Mg3ZnO4 (C2/m) by GGA-PBE -> shortest distance from Zn to another atom 2.158 Å
monoclinic ordered Mg$_{0.5}$Zn$_{0.5}$O (#8) by DFT-LDA -> shortest distance from Zn to another atom 1.946 Å